Simulation summary

1. tetragonal Rb2KOsO4 in No. 139: DFT (r2SCAN) principal component of the electric field gradient at the osmium site 64.4 ×10²¹ V/m², asymmetry parameter of the electric field gradient at Os 0.41, Os NQCC (absolute value) 1339 MHz, highest NQR transition frequency for Os 688 MHz